Within HSE06, the Bi2Te2O7 (11-1) surface in C2/m (outermost layer BiO2, subsurface Te, from the bulk band edges) is found to have an electron affinity of 2.25 eV.